Calculated properties

compound, space group, system, method, calculated Eg^dir [eV]
tetragonal Al₂Se₅, No. 87, -1% uniaxial strain along [100], GW (G₀W₀@HSE06), 2.962